According to HSE12, a molybdenum substitutional on nickel (Mo_{Ni}) in δ-Ni2Al3 (1 out of 12) has a density of states within about 0.4 eV of the Fermi level of 0.240 states/eV per atom.
According to DFT-HSE06, neutral antisite magnesium on the zirconium sublattice (Mg_{Zr}) in AgPdZrMg (F-43m) (32-atom supercell) has a density of states within about 0.4 eV of the Fermi level of 0.522 states/eV per atom.
According to DFT-r2SCAN, a zinc substitutional on indium (Zn_{In}) in InPt2Mg (P4/mmm) (1 out of 8) has a density of states within about 0.4 eV of the Fermi level of 0.254 states/eV per atom.
At the TM level, Zn5CuIr2 (I4/mmm) (remark: doubtful) shows a density of states within about 0.4 eV of the Fermi level of 0.346 states/eV per atom.
At the DFT-PBEsol level, a silver substitutional on nickel (Ag_{Ni}) (4-fold site) in Ni3RuY2Si4 (P-4m2) (1 out of 12) shows a density of states within about 0.4 eV of the Fermi level of 0.403 states/eV per atom.
At the DFT-HSE06 level, a neutral Nb-on-W antisite in TiNbWN3 (P3m1) (24-atom cell) shows a density of states within about 0.4 eV of the Fermi level of 0.203 states/eV per atom.
At the vdW-DF3-opt2 level, TaHf2S2Se4 (P3m1) shows a density of states within about 0.4 eV of the Fermi level of 0.291 states/eV per atom.
At the HSE06+D3(BJ) level, a neutral sulfur interstitial (S_{i}) in Pt3SeS3Te2 (P3m1) (36-atom supercell) shows a density of states within about 0.4 eV of the Fermi level of 0.226 states/eV per atom.